Relaxed structures from a DFT study of interstitial N at the perfect basal screw dislocation in GaN (P63mc)

They can include metastable forms and reference structures, such as a clean host or a free molecule. Learned potentials proposed many of the starting structures, and made any amorphous part.

The defect in the perfect supercell (Ga288N289, charge +2, net moment 1 μB), relaxed in r2SCAN:
577
Lattice="16.5425 -15.5511 0 16.5425 15.5511 0 0 0 12.7345" pbc="T T T"
N 17.883 -13.297 -0.001
Ga 14.658 -12.947 -0.001
N 14.7 -11.002 0
N 20.23 -11.017 0.001
Ga 12.845 -10.364 0
Ga 18.373 -10.37 0.001
N 12.866 -8.416 0
N 18.382 -8.432 0
N 23.893 -8.419 0
Ga 9.193 -7.783 0
Ga 14.692 -7.753 0
Ga 20.22 -7.767 0
N 9.199 -5.83 0
N 14.706 -5.813 0
N 20.217 -5.825 0
N 25.73 -5.828 0
Ga 7.363 -5.2 0
Ga 12.866 -5.179 0
Ga 18.381 -5.175 0
Ga 23.894 -5.183 0
N 7.363 -3.243 0
N 12.871 -3.231 0
N 18.381 -3.229 0
N 23.891 -3.234 0
N 29.403 -3.237 0
Ga 3.752 -2.71 0
Ga 9.206 -2.603 0
Ga 14.71 -2.591 0
Ga 20.219 -2.588 0
Ga 25.727 -2.597 0
N 3.763 -0.744 0.001
N 9.204 -0.647 0
N 14.71 -0.64 0
N 20.219 -0.639 0
N 25.729 -0.645 0
N 31.243 -0.644 0
Ga 7.375 -0.017 0
Ga 12.875 -0.003 0
Ga 18.382 0.001 0
Ga 23.889 -0.004 0
Ga 29.391 -0.009 0
N 7.37 1.944 0.001
N 12.871 1.95 0
N 23.888 1.948 0
N 29.389 1.946 0
N 18.38 1.953 0
Ga 9.22 2.587 0
Ga 14.71 2.59 0
Ga 20.217 2.59 0
Ga 25.721 2.586 0
Ga 4.096 2.685 0.003
N 9.194 4.538 0
N 14.705 4.544 0
N 20.218 4.544 0
N 25.733 4.538 0
Ga 7.365 5.186 0
Ga 12.868 5.178 0
Ga 18.381 5.18 0
Ga 23.893 5.175 0
N 12.863 7.131 0
N 18.381 7.138 0
N 23.9 7.128 0
Ga 9.193 7.773 0
Ga 14.701 7.763 0
Ga 20.221 7.766 0
N 14.698 9.719 0
N 20.223 9.732 0
Ga 12.858 10.357 0
Ga 18.382 10.35 0
N 18.389 12.349 -0.001
Ga 14.691 12.942 0
N 15.547 -13.609 1.616
N 11.944 -11.012 1.593
N 17.439 -10.949 1.622
Ga 15.576 -10.321 1.596
Ga 21.155 -10.341 1.616
N 10.112 -8.42 1.592
N 15.616 -8.393 1.591
N 21.137 -8.41 1.593
Ga 11.945 -7.775 1.593
Ga 17.461 -7.766 1.592
Ga 22.983 -7.77 1.592
N 6.447 -5.837 1.593
N 11.953 -5.825 1.592
N 17.464 -5.823 1.59
N 22.974 -5.824 1.591
Ga 10.115 -5.19 1.593
Ga 15.625 -5.177 1.593
Ga 21.138 -5.178 1.591
Ga 26.647 -5.19 1.592
N 4.622 -3.265 1.615
N 10.118 -3.237 1.593
N 15.627 -3.23 1.592
N 21.136 -3.231 1.591
N 26.647 -3.237 1.592
Ga 6.461 -2.614 1.599
Ga 11.956 -2.594 1.593
Ga 17.464 -2.588 1.592
Ga 22.973 -2.593 1.592
Ga 28.48 -2.602 1.592
N 0.91 -0.675 1.605
N 6.457 -0.654 1.596
N 11.956 -0.642 1.592
N 17.464 -0.638 1.592
N 22.974 -0.642 1.592
N 28.485 -0.647 1.591
Ga 4.629 -0.04 1.605
Ga 10.123 -0.008 1.594
Ga 15.628 0 1.592
Ga 21.136 -0.001 1.592
Ga 26.641 -0.008 1.592
Ga 32.145 -0.022 1.593
N 4.664 1.931 1.628
N 10.119 1.946 1.595
N 26.64 1.945 1.592
N 15.625 1.953 1.592
N 21.135 1.952 1.591
Ga 6.525 2.589 1.627
Ga 11.96 2.587 1.593
Ga 17.463 2.59 1.591
Ga 22.97 2.587 1.592
Ga 28.465 2.588 1.593
N 6.437 4.537 1.593
N 11.949 4.54 1.592
N 17.462 4.545 1.591
N 22.975 4.541 1.592
Ga 10.116 5.18 1.593
Ga 15.625 5.179 1.592
Ga 21.137 5.177 1.591
Ga 26.643 5.179 1.593
N 10.107 7.131 1.592
N 15.623 7.136 1.592
N 21.14 7.134 1.591
Ga 11.946 7.769 1.592
Ga 17.461 7.767 1.592
Ga 22.983 7.76 1.592
N 11.943 9.723 1.592
N 17.461 9.733 1.592
Ga 15.611 10.342 1.593
Ga 21.154 10.33 1.605
N 15.606 12.303 1.594
Ga 17.437 12.882 1.634
Ga 17.249 -12.821 1.869
N 18.376 -13.6 3.182
Ga 14.629 -12.96 3.226
N 14.696 -11.01 3.187
N 20.216 -11.006 3.182
Ga 12.848 -10.364 3.188
Ga 18.394 -10.325 3.214
N 12.867 -8.416 3.185
N 18.384 -8.396 3.188
N 23.893 -8.419 3.184
Ga 9.192 -7.782 3.185
Ga 14.698 -7.762 3.191
Ga 20.225 -7.759 3.189
N 9.199 -5.83 3.185
N 14.708 -5.818 3.186
N 20.22 -5.818 3.184
N 25.729 -5.828 3.184
Ga 7.363 -5.197 3.187
Ga 12.868 -5.182 3.185
Ga 18.381 -5.178 3.184
Ga 23.893 -5.185 3.185
N 7.366 -3.241 3.19
N 12.872 -3.232 3.184
N 18.381 -3.23 3.183
N 23.891 -3.235 3.184
N 29.401 -3.238 3.185
Ga 3.685 -2.613 3.19
Ga 9.207 -2.603 3.187
Ga 14.709 -2.59 3.184
Ga 20.219 -2.59 3.183
Ga 25.727 -2.598 3.184
N 3.677 -0.645 3.178
N 9.205 -0.649 3.186
N 14.71 -0.64 3.184
N 20.219 -0.64 3.183
N 25.729 -0.645 3.184
N 31.243 -0.648 3.185
Ga 1.843 -0.017 3.186
Ga 7.375 -0.019 3.194
Ga 12.875 -0.003 3.185
Ga 18.382 0.001 3.183
Ga 23.889 -0.005 3.184
Ga 29.392 -0.016 3.186
N 7.383 1.937 3.208
N 12.871 1.95 3.185
N 23.888 1.948 3.183
N 29.371 1.939 3.192
N 18.38 1.953 3.183
Ga 3.683 2.602 3.189
Ga 9.222 2.587 3.195
Ga 14.71 2.589 3.184
Ga 20.217 2.589 3.183
Ga 25.721 2.586 3.184
N 9.194 4.538 3.185
N 14.705 4.543 3.183
N 20.218 4.544 3.183
N 25.732 4.538 3.184
Ga 7.364 5.186 3.191
Ga 12.869 5.178 3.184
Ga 18.38 5.178 3.183
Ga 23.892 5.176 3.185
N 12.864 7.132 3.184
N 18.38 7.135 3.183
N 23.899 7.129 3.186
Ga 9.192 7.773 3.185
Ga 14.702 7.765 3.186
Ga 20.221 7.758 3.187
N 14.699 9.721 3.187
N 20.222 9.714 3.19
Ga 18.386 10.34 3.193
Ga 12.859 10.357 3.185
N 18.389 12.302 3.198
Ga 14.689 12.944 3.192
N 15.619 -13.603 4.775
Ga 17.455 -12.961 4.812
N 11.942 -11.013 4.778
N 17.46 -11.012 4.777
Ga 15.616 -10.361 4.779
Ga 21.147 -10.365 4.782
N 10.112 -8.42 4.776
N 15.625 -8.416 4.775
N 21.137 -8.418 4.776
Ga 11.945 -7.776 4.777
Ga 17.458 -7.76 4.781
Ga 22.978 -7.775 4.777
N 6.438 -5.829 4.776
N 11.953 -5.827 4.776
N 17.463 -5.818 4.777
N 22.974 -5.827 4.776
Ga 10.116 -5.19 4.777
Ga 15.625 -5.176 4.777
Ga 21.139 -5.179 4.777
Ga 26.647 -5.191 4.776
N 4.601 -3.238 4.777
N 10.119 -3.238 4.778
N 15.627 -3.229 4.776
N 21.136 -3.231 4.776
N 26.646 -3.238 4.776
Ga 6.443 -2.606 4.778
Ga 11.957 -2.595 4.777
Ga 17.464 -2.588 4.775
Ga 22.973 -2.593 4.775
Ga 28.48 -2.603 4.778
N 0.919 -0.643 4.771
N 6.436 -0.648 4.776
N 11.956 -0.643 4.777
N 17.465 -0.639 4.775
N 22.973 -0.643 4.775
N 28.484 -0.649 4.777
Ga 4.605 -0.012 4.778
Ga 10.123 -0.008 4.779
Ga 15.629 0 4.775
Ga 21.135 -0.002 4.775
Ga 26.641 -0.009 4.777
Ga 32.159 -0.012 4.777
N 4.594 1.946 4.77
N 10.122 1.945 4.783
N 26.636 1.944 4.779
N 15.627 1.952 4.775
N 21.134 1.951 4.774
Ga 6.443 2.586 4.782
Ga 11.96 2.588 4.779
Ga 17.464 2.589 4.775
Ga 22.969 2.586 4.775
Ga 28.46 2.587 4.786
N 6.433 4.537 4.775
N 11.949 4.54 4.776
N 17.462 4.543 4.775
N 22.975 4.54 4.775
Ga 10.115 5.18 4.778
Ga 15.625 5.178 4.776
Ga 21.137 5.176 4.776
Ga 26.643 5.18 4.777
N 10.107 7.131 4.776
N 15.622 7.132 4.776
N 21.14 7.13 4.777
Ga 11.946 7.769 4.776
Ga 17.46 7.763 4.777
Ga 22.978 7.766 4.776
N 11.943 9.722 4.776
N 17.459 9.721 4.778
Ga 15.62 10.355 4.777
Ga 21.145 10.354 4.779
N 15.623 12.314 4.776
Ga 17.458 12.945 4.783
N 18.391 -13.614 6.367
Ga 14.687 -12.962 6.366
N 14.702 -11.012 6.367
N 20.217 -11.013 6.368
Ga 12.858 -10.368 6.367
Ga 18.383 -10.359 6.368
N 12.869 -8.419 6.367
N 18.38 -8.415 6.367
N 23.893 -8.421 6.367
Ga 9.191 -7.781 6.367
Ga 14.702 -7.772 6.367
Ga 20.22 -7.77 6.367
N 9.196 -5.829 6.367
N 14.709 -5.824 6.367
N 20.218 -5.824 6.367
N 25.729 -5.829 6.367
Ga 7.359 -5.194 6.367
Ga 12.871 -5.184 6.367
Ga 18.383 -5.175 6.367
Ga 23.893 -5.186 6.367
N 7.359 -3.238 6.367
N 12.874 -3.234 6.367
N 18.382 -3.228 6.367
N 23.89 -3.236 6.367
N 29.406 -3.238 6.367
Ga 3.682 -2.606 6.367
Ga 9.2 -2.601 6.367
Ga 14.71 -2.59 6.367
Ga 20.219 -2.589 6.367
Ga 25.726 -2.599 6.367
N 3.679 -0.646 6.367
N 9.195 -0.646 6.367
N 14.711 -0.64 6.367
N 20.219 -0.639 6.367
N 25.727 -0.647 6.367
N 31.244 -0.646 6.367
Ga 1.842 -0.021 6.367
Ga 7.362 -0.011 6.368
Ga 12.876 -0.003 6.367
Ga 18.382 0 6.367
Ga 23.888 -0.005 6.367
Ga 29.399 -0.01 6.367
N 7.354 1.944 6.368
N 12.875 1.949 6.367
N 23.884 1.947 6.367
N 29.401 1.945 6.367
N 18.38 1.952 6.367
Ga 3.687 2.588 6.368
Ga 9.2 2.585 6.368
Ga 14.712 2.589 6.367
Ga 20.217 2.588 6.367
Ga 25.714 2.586 6.367
N 9.191 4.537 6.367
N 14.706 4.542 6.367
N 20.218 4.541 6.367
N 25.729 4.539 6.367
Ga 7.359 5.18 6.368
Ga 12.87 5.179 6.367
Ga 18.381 5.177 6.367
Ga 23.89 5.178 6.367
N 12.864 7.132 6.367
N 18.382 7.132 6.367
N 23.897 7.131 6.367
Ga 9.19 7.771 6.367
Ga 14.702 7.767 6.367
Ga 20.22 7.765 6.367
N 14.701 9.723 6.367
N 20.22 9.723 6.367
Ga 12.862 10.357 6.367
Ga 18.382 10.354 6.367
N 18.384 12.315 6.367
Ga 14.697 12.947 6.367
Ga 17.455 -12.962 7.922
Ga 28.459 2.587 7.947
N 15.619 -13.603 7.958
N 11.942 -11.013 7.956
N 17.46 -11.012 7.958
Ga 15.616 -10.362 7.955
Ga 21.146 -10.365 7.953
N 10.112 -8.42 7.958
N 15.625 -8.416 7.96
N 21.137 -8.418 7.959
Ga 11.945 -7.776 7.957
Ga 17.458 -7.761 7.954
Ga 22.978 -7.775 7.958
N 6.438 -5.829 7.958
N 11.953 -5.827 7.958
N 17.463 -5.818 7.958
N 22.973 -5.827 7.959
Ga 10.116 -5.19 7.957
Ga 15.625 -5.176 7.957
Ga 21.139 -5.179 7.958
Ga 26.647 -5.191 7.958
N 4.601 -3.238 7.957
N 10.119 -3.238 7.957
N 15.627 -3.229 7.959
N 21.136 -3.231 7.959
N 26.646 -3.238 7.958
Ga 6.443 -2.606 7.957
Ga 11.957 -2.595 7.958
Ga 17.464 -2.588 7.959
Ga 22.973 -2.593 7.959
Ga 28.479 -2.603 7.956
N 0.919 -0.643 7.963
N 6.436 -0.648 7.959
N 11.956 -0.643 7.958
N 17.465 -0.639 7.959
N 22.973 -0.643 7.959
N 28.483 -0.649 7.956
Ga 4.604 -0.012 7.957
Ga 10.123 -0.008 7.956
Ga 15.629 0 7.959
Ga 21.135 -0.002 7.959
Ga 26.641 -0.009 7.957
Ga 32.159 -0.013 7.956
N 4.593 1.946 7.966
N 10.122 1.945 7.952
N 26.635 1.944 7.955
N 15.627 1.952 7.96
N 21.134 1.951 7.96
Ga 6.442 2.586 7.954
Ga 11.96 2.588 7.956
Ga 17.464 2.589 7.959
Ga 22.969 2.586 7.959
N 6.433 4.537 7.96
N 11.949 4.54 7.958
N 17.462 4.543 7.959
N 22.975 4.54 7.959
Ga 10.115 5.18 7.957
Ga 15.625 5.178 7.959
Ga 21.137 5.176 7.958
Ga 26.643 5.18 7.957
N 10.107 7.131 7.959
N 15.622 7.132 7.958
N 21.14 7.13 7.957
Ga 11.946 7.769 7.958
Ga 17.46 7.763 7.957
Ga 22.978 7.766 7.958
N 11.943 9.722 7.958
N 17.459 9.721 7.956
Ga 15.62 10.355 7.957
Ga 21.144 10.354 7.956
N 15.623 12.314 7.958
Ga 17.458 12.945 7.951
Ga 14.627 -12.96 9.506
N 14.695 -11.01 9.547
Ga 12.848 -10.363 9.546
Ga 18.394 -10.327 9.521
N 12.867 -8.416 9.55
N 18.384 -8.398 9.547
Ga 9.192 -7.782 9.55
Ga 14.698 -7.762 9.543
Ga 20.224 -7.759 9.546
N 9.198 -5.83 9.55
N 14.708 -5.818 9.549
Ga 7.363 -5.197 9.547
Ga 12.868 -5.182 9.55
Ga 23.893 -5.185 9.55
N 7.366 -3.241 9.544
N 29.401 -3.238 9.549
Ga 3.685 -2.613 9.545
Ga 9.206 -2.603 9.548
N 9.204 -0.649 9.548
N 31.242 -0.648 9.548
Ga 1.842 -0.017 9.548
Ga 7.375 -0.019 9.541
Ga 12.875 -0.003 9.55
Ga 29.391 -0.016 9.547
N 7.382 1.937 9.528
N 12.871 1.95 9.55
N 29.369 1.939 9.54
Ga 3.682 2.602 9.547
Ga 9.221 2.587 9.54
Ga 25.721 2.586 9.549
N 25.732 4.538 9.55
Ga 7.364 5.186 9.544
Ga 23.892 5.176 9.549
N 23.899 7.129 9.549
Ga 14.701 7.765 9.548
Ga 20.221 7.758 9.547
N 14.699 9.721 9.547
N 20.222 9.714 9.545
Ga 18.386 10.34 9.541
Ga 12.859 10.357 9.549
N 18.389 12.302 9.536
Ga 14.689 12.943 9.541
N 18.374 -13.601 9.551
N 20.216 -11.006 9.553
N 23.893 -8.419 9.551
N 20.22 -5.818 9.551
N 25.729 -5.828 9.551
Ga 18.381 -5.178 9.551
N 12.872 -3.232 9.55
N 18.381 -3.23 9.551
N 23.891 -3.235 9.551
Ga 14.709 -2.59 9.55
Ga 20.219 -2.59 9.551
Ga 25.727 -2.598 9.55
N 3.676 -0.645 9.557
N 14.71 -0.64 9.551
N 20.219 -0.64 9.551
N 25.729 -0.646 9.55
Ga 18.382 0.001 9.551
Ga 23.889 -0.005 9.55
N 23.888 1.948 9.551
N 18.38 1.953 9.551
Ga 14.71 2.589 9.551
Ga 20.217 2.589 9.551
N 9.194 4.538 9.55
N 14.705 4.543 9.551
N 20.218 4.544 9.551
Ga 12.869 5.178 9.55
Ga 18.38 5.178 9.551
N 12.864 7.132 9.551
N 18.38 7.135 9.551
Ga 9.192 7.772 9.55
Ga 17.244 -12.825 10.864
N 15.542 -13.61 11.115
N 11.944 -11.012 11.141
N 17.439 -10.953 11.115
Ga 15.576 -10.322 11.139
Ga 21.154 -10.342 11.12
N 10.112 -8.42 11.142
N 15.617 -8.394 11.143
N 21.137 -8.411 11.142
Ga 11.945 -7.775 11.141
Ga 17.46 -7.767 11.142
Ga 22.983 -7.77 11.143
N 6.447 -5.837 11.141
N 11.953 -5.825 11.142
N 17.464 -5.823 11.144
N 22.974 -5.824 11.143
Ga 10.115 -5.19 11.142
Ga 15.625 -5.177 11.141
Ga 21.138 -5.179 11.143
Ga 26.647 -5.19 11.142
N 4.621 -3.265 11.119
N 10.118 -3.237 11.142
N 15.627 -3.23 11.142
N 21.136 -3.231 11.143
N 26.647 -3.237 11.143
Ga 6.461 -2.614 11.136
Ga 11.956 -2.594 11.142
Ga 17.464 -2.588 11.143
Ga 22.973 -2.593 11.143
Ga 28.48 -2.602 11.142
N 0.908 -0.676 11.127
N 6.456 -0.654 11.139
N 11.956 -0.642 11.142
N 17.464 -0.638 11.143
N 22.974 -0.642 11.143
N 28.485 -0.647 11.143
Ga 4.629 -0.04 11.13
Ga 10.123 -0.008 11.141
Ga 15.628 0 11.143
Ga 21.136 -0.001 11.143
Ga 26.641 -0.008 11.142
Ga 32.144 -0.023 11.14
N 4.661 1.931 11.11
N 10.119 1.946 11.14
N 26.639 1.945 11.142
N 15.625 1.953 11.143
N 21.135 1.952 11.143
Ga 6.524 2.589 11.11
Ga 11.96 2.587 11.142
Ga 17.463 2.59 11.143
Ga 22.97 2.587 11.142
Ga 28.465 2.587 11.141
N 6.437 4.537 11.142
N 11.949 4.54 11.143
N 17.462 4.545 11.143
N 22.975 4.541 11.142
Ga 10.116 5.18 11.142
Ga 15.625 5.179 11.142
Ga 21.137 5.177 11.143
Ga 26.643 5.179 11.141
N 10.107 7.131 11.143
N 15.623 7.136 11.142
N 21.14 7.134 11.143
Ga 11.946 7.769 11.142
Ga 17.461 7.767 11.142
Ga 22.983 7.76 11.142
N 11.943 9.723 11.142
N 17.461 9.733 11.142
Ga 15.61 10.342 11.141
Ga 21.154 10.33 11.129
N 15.606 12.303 11.139
Ga 17.436 12.882 11.1
Ga 1.891 -0.516 12.732
N 2.314 1.572 12.727
